compound, case, method, remark, result
CHCH(O)CHC(ads) → CCHCH(C)O(ads) + H(ads) on the Ru(0001) surface, -, r²SCAN+rVV10//rev-vdW-DF2, the same calculation in rev-vdW-DF2 missed its lab check, activation barrier relative to the adsorbed reactant 0.38 eV
Rh(acac)3* → Rh(acac)2* + acac* on Si-precovered Rh(111) (10.2 Si/nm²), "1.57 nm² cell, acac: acetylacetonate", RPBE//rev-vdW-DF2, "the saddle is mainly another motion than the bond's breaking; the reactant is unbound in this method, so this means little", activation barrier relative to the adsorbed reactant 0.22 eV
elementary step MoCl2* → MoCl* + Cl* on C-covered Mo(110) with 5.3 preadsorbed C atoms per nm², cell cross-section 1.12 nm^2, optB88-vdW//rev-vdW-DF2, "the same calculation in rev-vdW-DF2 missed its lab check on clean surfaces' barriers; the surface itself rearranges; the layer has a lower arrangement that the search missed; the layer rearranges into a higher form than its reference, and a lower one may exist", activation barrier relative to the adsorbed reactant 0.27 eV
reaction WH2(cyclo[CCHCHCHCH])(Cp)* → WH2(Cp)* + cyclo[CCHCHCHCH]* on W(110), -, optB88-vdW//rev-vdW-DF2, the same calculation in rev-vdW-DF2 missed its lab check, activation barrier relative to the adsorbed reactant 1.13 eV
reaction Ti(CH3CH(CH3)O)(NH2)* → Ti(CH3CH(CH3)OH)(NH)* on N/Ti-terminated TiN(100), -, r²SCAN+rVV10//rev-vdW-DF2, the same calculation in rev-vdW-DF2 missed its lab check, activation barrier relative to the adsorbed reactant 2.59 eV
reaction CO* → C* + O* on Ni-terminated δ-Ni2Si(100) (axes b < a < c), -, rev-vdW-DF2, this method missed its lab check; the surface itself rearranges; a much lower path may exist, activation barrier relative to the adsorbed reactant 2.29 eV; apparent activation energy relative to the gas-phase reactant 0.45 eV
reaction Ti(N(CH3)2)2Cl2* → Ti(N(CH3)2)Cl2* + N(CH3)2* on Al-terminated γ-TiAl(110), -, r²SCAN+rVV10//rev-vdW-DF2, the same calculation in rev-vdW-DF2 missed its lab check; the slab's lower magnetic state isn't used, activation barrier relative to the adsorbed reactant 0.75 eV; apparent activation energy relative to the gas-phase reactant -1.75 eV
C2H2(ads) → 2 CH(ads) on NiSi(111) with Ni/Si termination, -, optB88-vdW//rev-vdW-DF2, the same calculation in rev-vdW-DF2 missed its lab check, activation barrier relative to the adsorbed reactant 1.70 eV; apparent activation energy relative to the gas-phase reactant -1.02 eV
CH3N(CH2)CH3(ads) → CH3N(CH)CH3(ads) + H(ads) on the Ir(111) surface, -, RPBE//rev-vdW-DF2, -, activation barrier relative to the adsorbed reactant 0.51 eV
CH3CH2CH2C(ads) → CH3CH2CHC(ads) + H(ads) on the Co(0001) surface, -, r²SCAN+rVV10//rev-vdW-DF2, the same calculation in rev-vdW-DF2 missed its lab check, activation barrier relative to the adsorbed reactant 0.51 eV
reaction Ir(cyclo[CH2CH2CHCHCH2CHCHCH])(EtCp)* → Ir(EtCp)* + cyclo[CH2CH2CHCHCH2CHCHCH]* on Al/Ir-terminated IrAl(110), -, RPBE//rev-vdW-DF2, -, activation barrier relative to the adsorbed reactant 0.41 eV
Mo(NH3)(CO)2* → Mo(NH2)(CO)2* + H* on the Mo/N-terminated β-Mo2N(001) surface, -, r²SCAN+rVV10//rev-vdW-DF2, the same calculation in rev-vdW-DF2 missed its lab check; the surface itself rearranges, activation barrier relative to the adsorbed reactant 1.09 eV